compound, symmetry, theory, volume per atom [Å³/atom]
YRu, P63/mmc, r2SCAN+D3(BJ), 22.6